Computed values

- Mg₂MnWO₆ (space group R3): r2SCAN+U modulus of elasticity in shear 69 GPa, modulus of elasticity 178 GPa
- ordered Ba₀.₅Sr₀.₅O (space group P4/mmm): r²SCAN modulus of elasticity in shear 46 GPa, modulus of elasticity 116 GPa
- NiSc₂₄Se₂₄S₂₃ (space group P1): r²SCAN modulus of elasticity in shear 28 GPa, modulus of elasticity 70 GPa
- Dy₃Au₄Zn₂ (space group Amm2): r2SCAN+rVV10 modulus of elasticity in shear 32 GPa, modulus of elasticity 86 GPa
- Cs8K8Pb15RhCl48 (space group P-1): r2SCAN+rVV10 modulus of elasticity in shear 8 GPa, modulus of elasticity 21 GPa
- Cd₂Zn₂TeSe₃ (space group C2): r2SCAN+rVV10 modulus of elasticity in shear 20 GPa, modulus of elasticity 54 GPa
- Ga2BiTe (space group P-3m1): r2SCAN+rVV10 modulus of elasticity in shear 17 GPa, modulus of elasticity 43 GPa
- Ag₂AsSe₃ (space group Imm2): r2SCAN+rVV10 modulus of elasticity in shear 7 GPa, modulus of elasticity 20 GPa
- Mg3Se2S (space group P-3m1): r2SCAN+rVV10 modulus of elasticity in shear 51 GPa, modulus of elasticity 124 GPa
- cubic perovskite strontium germanate: r²SCAN modulus of elasticity in shear 136 GPa, modulus of elasticity 331 GPa
- Mg2Rh3Ga (space group Cmmm): r²SCAN modulus of elasticity in shear 82 GPa, modulus of elasticity 208 GPa
- TeSO₄ (space group Cc): r2SCAN+rVV10 modulus of elasticity in shear 22 GPa, modulus of elasticity 54 GPa
- Fe₈O₉ (space group P-1): r2SCAN+U modulus of elasticity in shear 68 GPa, modulus of elasticity 178 GPa
- Pb₁₅TiO₁₇ (space group Pmm2): r2SCAN+rVV10 modulus of elasticity in shear 22 GPa, modulus of elasticity 55 GPa
- BaC4O4 (space group I4/mcm): r2SCAN+rVV10 modulus of elasticity in shear 20 GPa, modulus of elasticity 53 GPa
- LiGe₂As₃ (space group Cc): r2SCAN+rVV10 modulus of elasticity in shear 27 GPa, modulus of elasticity 70 GPa
- Y2TeS (space group R3m): r²SCAN modulus of elasticity in shear 49 GPa, modulus of elasticity 122 GPa
- Li₂SrI₄ (space group Pnma): r2SCAN+rVV10 modulus of elasticity in shear 9 GPa, modulus of elasticity 24 GPa
- chalcopyrite copper gallium sulfide: r²SCAN modulus of elasticity in shear 39 GPa, modulus of elasticity 103 GPa
- L21 Co₂FeSi: r²SCAN modulus of elasticity in shear 124 GPa, modulus of elasticity 315 GPa
- Cs₂MnO₄ (cesium manganate) (space group Pnma): r2SCAN+U modulus of elasticity in shear 12 GPa, modulus of elasticity 32 GPa
- CaFe2Si4O12 (space group C2): r2SCAN+U modulus of elasticity in shear 68 GPa, modulus of elasticity 172 GPa
- In₅As₃Se₃ (space group Cm): r²SCAN modulus of elasticity in shear 20 GPa, modulus of elasticity 51 GPa
- wolframite indium niobate: r²SCAN modulus of elasticity in shear 68 GPa, modulus of elasticity 181 GPa
- Ru₂Be₂Ga (space group P4/mbm): r²SCAN modulus of elasticity in shear 130 GPa, modulus of elasticity 326 GPa
- SmTiGe (space group I4/mmm): r²SCAN modulus of elasticity in shear 55 GPa, modulus of elasticity 136 GPa
- Ag2CdSnSeS3 (space group Pc): r²SCAN modulus of elasticity in shear 13 GPa, modulus of elasticity 37 GPa
- La₆Fe₉Al₄As (space group I4/mcm): r²SCAN modulus of elasticity in shear 28 GPa, modulus of elasticity 74 GPa
- Y₂Ag (space group I4/mmm): r²SCAN modulus of elasticity in shear 27 GPa, modulus of elasticity 70 GPa
- Ta₂Si (ditantalum silicide) (space group Pnma): r²SCAN modulus of elasticity in shear 123 GPa, modulus of elasticity 312 GPa
- Ba₃AuIn (space group Fmmm): r²SCAN modulus of elasticity in shear 11 GPa, modulus of elasticity 29 GPa
- SrPd₄Sb₂ (space group P4₂/mnm): r²SCAN modulus of elasticity in shear 35 GPa, modulus of elasticity 94 GPa